Simulation summary

Compound & Space group & Method & Remark & Formation energy [eV/atom] \\
\hline
La$_{2}$RuGaSb (lanthanum ruthenium gallium antimonide) & P4/mmm & GGA-PBEsol & - & -0.63 \\
Sn$_{2}$CrMoS$_{8}$ (tin chromium molybdenum sulfide) & P3m1 & HSE06 & not the ground state; doubtful: it includes the strain energy of another functional's geometry & -0.28 \\
SbAlPAs & P$\bar{4}$m2 & HSE06 & - & 0.04 \\
Y4Al3GaO12 & P-1 & HSE06 & - & -3.32 \\
NaGaSi (sodium gallium silicide) & P4/nmm & WC & - & -0.06 \\
Al2PBi & Pmc21 & GGA-PBEsol & - & -0.17 \\
Ti2Ru2CN & Imm2 & r²SCAN & - & -0.56 \\
Ni-Au-Sn compound Ni$_{2}$AuSn & Cmcm & HSE06 & doubtful: it includes the strain energy of another functional's geometry & -0.12 \\